| Formula | Case | Functional | h_B above the clean-surface top atomic plane [Å] | Shortest d(B–Si) [Å] | Bader net atomic charge Q(B) [e] |
|---|---|---|---|---|---|
| subsurface interstitial B under the Mo/Si-terminated tetragonal MoSi2(110) surface | 1.9 B atoms/nm², most stable site 2.15 to 4.3 Å deep | rev-vdW-DF2 | -3.36 | 1.99 | -1.87 |